Calculated properties

hydroxylated monoclinic HfO$_2$(001) surface (7.6 bridging OH/nm²), surface Hf atom (bonded to 6 O, and to O of the adsorbate; 1.1 Å below the adsorbate-free surface's top heavy atom) beside reacted HCOOH (split into CHO2 (on Hf) and H (on O)), adsorbate coverage of 0.95 per nm²; r2SCAN on r2SCAN+rVV10 geometries (remark: other products may be lower); Bader charge on Hf in the ground state: 2.68 e; final-state partial charge on Hf from Bader analysis, including the charge of the core hole: 2.83 e